Cu4AlSn (F-43m) was studied in LDA (remark: doubtful), where its density of states within about 0.2 eV of the Fermi level equals 0.254 states/eV per atom.
Sc2AgGa3 (Pmm2) (at p = 8 GPa) was studied in BLYP, where its density of states within about 0.2 eV of the Fermi level equals 0.579 states/eV per atom.
ZrNi2Si2 (I4/mmm) ((110) plane strained biaxially by -2.25%, remaining dimensions unchanged) was studied in HSE, where its density of states within about 0.2 eV of the Fermi level equals 0.346 states/eV per atom, its energy relative to the unstrained cell equals 19.76 meV/atom and its mean in-plane stress, positive in tension equals -11.09 GPa.
HfNi3 (Pm-3m) (on the lattice of HfIr3) was studied in r²SCAN (remark: doubtful: the average over energy may be far from the value at the Fermi level itself, and can even change the other way), where its density of states within about 0.2 eV of the Fermi level equals 0.409 states/eV per atom.
Within GGA-PBEsol, scandium monosulphide (ScS) (P6_3/mmc) is found to have a density of states within about 0.2 eV of the Fermi level of 0.600 states/eV per atom and a mean Fermi velocity of 4.029 10⁵ m/s.
Within HSE, SrPt2Ga3 (P6/mmm) is found to have a density of states within about 0.2 eV of the Fermi level of 0.498 states/eV per atom, a shear modulus (Hill average) of 38.54 GPa, a Young's modulus (Hill average) of 102.9 GPa, an elastic constant C11 of 133.8 GPa, an elastic constant C12 of 64.68 GPa and an elastic constant C13 of 92.68 GPa.
Pt2Au (I4/mmm) was studied in HISS, where its density of states within about 0.2 eV of the Fermi level equals 0.740 states/eV per atom and its mean Fermi velocity equals 5.666 10⁵ m/s.
Within HSE, TaW2Ti (C2/m) is found to have a density of states within about 0.2 eV of the Fermi level of 0.807 states/eV per atom and a mean Fermi velocity of 5.463 10⁵ m/s.
MnNiGa (P63/mmc) was studied in r²SCAN, where its density of states within about 0.2 eV of the Fermi level equals 0.393 states/eV per atom, its spin polarisation near the Fermi level equals -3.07 % and its largest spin moment on one atom equals 3.832 μB.
Within LDA, Ca2AuPd (P4/mmm) is found to have a density of states within about 0.2 eV of the Fermi level of 0.448 states/eV per atom and a mean Fermi velocity of 6.750 10⁵ m/s.
Within LDA, LaRhSi2 (R-3m) is found to have a density of states within about 0.2 eV of the Fermi level of 0.434 states/eV per atom and a mean Fermi velocity of 4.289 10⁵ m/s.
InAuNiSn (P3m1) was studied in r2SCAN+rVV10, where its density of states within about 0.2 eV of the Fermi level equals 0.474 states/eV per atom and its mean Fermi velocity equals 8.012 10⁵ m/s.